Calculated properties

Formula  Space group  System  Functional  Remark  Result
the Ca adatom on Si-terminated R-3m CaSi2(0001)  -  ideal cut, lowest-energy termination  PBEsol  the same calculation in r2SCAN missed its lab check on pure metals' adatoms; this ideal face wouldn't be stable in equilibrium  migration energy 0.37 eV; sum of formation and migration energies for diffusion, stoichiometric composition at 300 °C 0.57 eV
dissociation of gaseous MgCl(OH) into MgCl and OH  -  -  r2SCAN-D4//ωB97X-D3(BJ)  not checked against measurements  bond dissociation energy at 0 K 4.44 eV
O-precovered Ru(0001) (0.25 ML, hcp sites, 2×2)  -  surface Ru atom (bonded to H and 9 Ru, and to C of the adsorbate; 1.2 Å below the adsorbate-free surface's top heavy atom) beside intact adsorbed RuCp2, at a coverage of 0.99/nm²  PBEsol ΔSCF on r2SCAN+rVV10 geometries  its lab check passed, but had no case like this  Fermi-referenced Ru 3d5/2 XPS binding energy calibrated to a single measured peak 279.65 eV; EB(Ru 3d5/2) − EB(substrate Ru 3d5/2) -0.34 eV
the aqueous cleavage of the Si-N bond of Si(OH)3-NHSiH3 (a cluster model of silicon nitride) by OH⁻  -  3 further explicit waters, etchant at 1 mol/L, associative path  ωB97M-V/SMD//B3LYP-D4  this method missed its lab check  G_rel of the product complex (25 °C, reference: infinitely separated reactants) -36.5 kJ/mol
amorphous In-Ga-Zn-O (In:Ga:Zn = 10:1:1)  -  O atom (neighbours In at 2.04 Å (which has 5 O), In at 2.22 Å (5 O), In at 2.24 Å (6 O); 2.84 Å from the defect) at an O vacancy holding one H (charge -1; as H on metal; the missing O was bonded to 4 In; nearest metals In at 2.2 Å, In at 2.4 Å, In at 2.5 Å, In at 2.6 Å and In at 2.6 Å)  HSE06 ΔSCF on r2SCAN geometries  not checked against measurements; a learned potential made the glass; it may ionize in a larger cell; metals trap two of the electrons, and in HSE06 such forms are almost never as stable as charge +1; without the cell's charged background, about 0.2 eV higher per unit of positive charge  O 1s core-level binding energy shift relative to the O average in the defect-free film -0.23 eV
adsorbate-free Co(0001)  -  surface Co atom (bonded to 9 Co, and to Mo of the adsorbate; 0.2 Å below the adsorbate-free surface's top heavy atom) beside reacted MoCl5 (split into Cl4Mo (on Co) and Cl (on Co)), at a coverage of 1.19/nm²  PBEsol ΔSCF on r2SCAN+rVV10 geometries  its lab check passed, but had no case like this; its calibration, in a metal, may not carry over; other products may be lower; about the mean of a spin-split line  Fermi-referenced Co 2p3/2 XPS binding energy calibrated to a single measured peak 778.60 eV
4H-SiC  P63mc  interstitial H, in the lowest form on its migration path  HSE06  a rival form or path lies close; not checked against measurements  lowest principal value of the defect elastic dipole, q = +1, Fermi energy at the valence-band maximum (expansion positive) -0.4 eV; P2 (principal elastic dipole components ordered P1 ≤ P2 ≤ P3, positive = expansive), q = +1, EF = E_VBM 1.7 eV; highest principal component of the elastic dipole tensor, P_max (charge state +1, Fermi level at the valence band maximum, positive for expansion of the host) 6.9 eV
surface reaction TaF₂_ads + H_ads → TaF_ads + HF_ads on Si-terminated TaSi₂(101̄2)  -  -  harmonic transition-state theory on optB88-vdW//rev-vdW-DF2  the same calculation in rev-vdW-DF2 missed its lab check on barriers; the saddle is only one stage's, and another may be higher; DFT didn't follow the whole path  log10(kf/s⁻¹) at 200 °C, per site at unit coverages -3.0; log10(kf/s⁻¹) at 300 °C, per site at unit coverages -0.2; log10(kf/s⁻¹) at 400 °C, per site at unit coverages 1.8; log10(k_rev/s⁻¹) at 300 °C, per site at unit coverages 9.8
hydroxylated monoclinic HfO₂(1̄11) with terminal and bridging OH densities of 2.3 and 2.3 nm⁻² respectively  -  band of the Zn-C stretch of CH2 bonded to C and Zn (one mode per cell) at the reacting site after the step O-H* + ZnEt2 → O-ZnEt* + C2H6, cell area 1.3 nm²  r2SCAN+rVV10  the product may have lower forms  average bond length for the stretching mode 1.942 angstrom; Cartesian force constant of the bonded pair projected onto the bond axis 11.3 eV/Å²; participation of the named motion in the band 52 %
monolayer h-BN  -  reaction HfCl4 → HfCl3* + Cl* (dissociative adsorption), 1.35 nm² supercell  HSE06-D3(BJ)//r2SCAN+rVV10  -  calculated electronic gap of the thin slab model with its surface states prior to the reaction step 6.08 eV; vacuum-aligned highest occupied eigenvalue of the initial slab -7.00 eV; slab ε_LUMO referenced to the vacuum level (before reaction) -0.92 eV; calculated thin-slab band gap including surface states with the products adsorbed 3.24 eV
tin-doped InP (F-43m) with a dopant concentration of 6.1×10²⁰ atoms/cm³ (3.12% of the indium replaced)  -  regular array of uncharged dopant atoms, r2SCAN+rVV10-optimized cell of the undoped host, spin-orbit effects omitted  r2SCAN  not checked against measurements  EF − EC (rigid-band approximation, undoped host at the same electron concentration) 0.920 eV; DOS at the Fermi level in the rigid-band approximation (undoped host, same electron density) 3.7e+21 per eV per cm³
amorphous In-Ga-Zn-O (In:Ga:Zn = 1:3:6)  -  Zn atom (bonded to 4 O at 1.90 to 1.99 Å), sample 4, generated by quenching, no defect introduced  LAK on r2SCAN geometries  such values missed their lab check; a learned potential made the glass  ⁶⁷Zn NQCC (C_Q) -13.9 MHz